According to BEEF-vdW on rescaled rev-vdW-DF2 geometries, Ir substituted for a single top-layer Si atom at the Si/Ti-terminated (131) face of C54-structured TiSi2 (indexed with a < b < c) (remark: the same calculation in rev-vdW-DF2 missed its lab check on pure metals; metastable, as a structure with a displaced host atom lies lower) has an Ir_Si defect formation energy with chemical potentials from solid Ir and solid Si of 0.51 eV and a segregation energy relative to the equivalent site 4.6 Å below the surface (negative if this site is favored) of -0.52 eV. At the RPBE on r2SCAN geometries level, Hf-for-Ru substitution in amorphous Ru80P20 (site average) (remark: not checked against measurements; a learned potential made the glass) shows a substitution energy with bulk Hf and bulk Ru as reference states of -1.56 eV. According to RPBE on rescaled rev-vdW-DF2 geometries, a single Nb dopant replacing a host atom 3.1 Å under the W(100) surface (remark: the same calculation in rev-vdW-DF2 missed its lab check on pure metals) has a Nb_W defect formation energy with chemical potentials from solid Nb and solid W of -0.31 eV and a segregation energy relative to the equivalent site 4.6 Å below the surface (negative if this site is favored) of -0.13 eV. At the r²SCAN level, Ga-for-Ti substitution in amorphous Ti38B25N37 (site average) (remark: not checked against measurements; a learned potential made the glass) shows a substitution energy with bulk Ga and bulk Ti as reference states of 3.42 eV. According to rev-vdW-DF2, Sb in place of one Mo atom 5.2 Å below the Mo(111) surface (remark: this method missed its lab check on pure metals) has a substitutional impurity formation energy (μ_Sb set by gaseous SbH3 minus 3/2 H2, μ_Mo by bulk solid Mo) of -0.30 eV. According to RPBE on rescaled rev-vdW-DF2 geometries, the (110) face of niobium with one scandium atom incorporated substitutionally in its first atomic layer (remark: the same calculation in rev-vdW-DF2 missed its lab check on pure metals) has a Sc_Nb defect formation energy with chemical potentials from solid Sc and solid Nb of -0.27 eV and a segregation energy relative to the equivalent site 4.6 Å below the surface (negative if this site is favored) of -0.92 eV. According to rev-vdW-DF2, Sc_Co in CoSi(100) (Co/Si-terminated, site depth 4.3 Å) (remark: this method missed its lab check on pure metals; the clean slab may be magnetic) has a Sc_Co defect formation energy (μ_Sc from solid Sc, μ_Co from ferromagnetic bulk Co) of 2.01 eV. At the RPBE on rescaled rev-vdW-DF2 geometries level, Mo substituting for one Ti atom at a depth of 3.8 Å in Si/Ti-terminated Ti5Si3(0001) (remark: the same calculation in rev-vdW-DF2 missed its lab check on pure metals) shows a Mo_Ti defect formation energy with chemical potentials from solid Mo and solid Ti of 0.17 eV. According to r²SCAN, B-for-W substitution in amorphous W50Si20N30 (site average) (remark: not checked against measurements; a learned potential made the glass; the glass settled further at some sites) has a substitution energy with bulk B and bulk W as reference states of 0.56 eV. According to r²SCAN, Zn-for-Ru substitution in amorphous Ru50Zr50 (site average) (remark: not checked against measurements; a learned potential made the glass) has a substitution energy with bulk Zn and bulk Ru as reference states of -0.01 eV. At the rev-vdW-DF2 level, a single Ta-for-Ni substitution in the top atomic plane of a ferromagnetic Ni(111) slab (remark: this method missed its lab check on pure metals) shows a Ta_Ni defect formation energy (μ_Ta from solid Ta, μ_Ni from ferromagnetic bulk Ni) of -0.75 eV and a segregation energy relative to the equivalent site 4.0 Å below the surface (negative if this site is favored) of 0.22 eV. According to r²SCAN, Ta-for-Nb substitution in amorphous Ni60Nb40 (site average) (remark: not checked against measurements; a learned potential made the glass; only 2 sites gave a value) has a substitution energy with bulk Ta and bulk Nb as reference states of -0.07 eV. According to BEEF-vdW on rescaled rev-vdW-DF2 geometries, the (100) face of copper with one hydrogen atom incorporated substitutionally in its first atomic layer (H off-centre in the vacancy, vacancy formation energy included) (remark: the same calculation in rev-vdW-DF2 missed its lab check on pure metals) has an E_f(H_Cu) with μ_H = ½ E(H2, g) and μ_Cu from bulk Cu of 0.46 eV and a segregation energy relative to the equivalent site 5.4 Å below the surface (negative if this site is favored) of -0.91 eV. According to rev-vdW-DF2, substitutional S on the Si site 4.5 Å below the Mo/Si-terminated (110) surface of tetragonal MoSi2 (remark: this method missed its lab check on pure metals) has a substitutional formation energy E_f (μ_S from gaseous H2S minus H2, μ_Si from bulk solid Si) of 0.94 eV. According to BEEF-vdW on rescaled rev-vdW-DF2 geometries, P in place of one Si atom 2.1 Å below the Sc-terminated ScSi(010) surface (axes c < a < b) (remark: the same calculation in rev-vdW-DF2 missed its lab check on pure metals; run without spin, though it may be magnetic) has a substitutional impurity formation energy (μ_P set by gaseous PH3 minus 3/2 H2, μ_Si by bulk solid Si) of -0.73 eV. At the rev-vdW-DF2 level, a single Rh-for-W substitution 1.2 Å under the terminating Si plane of tetragonal WSi2(112) (remark: this method missed its lab check on pure metals) shows a Rh_W defect formation energy with chemical potentials from solid Rh and solid W of -0.69 eV and a segregation energy relative to the equivalent site 5.1 Å below the surface (negative if this site is favored) of -0.75 eV.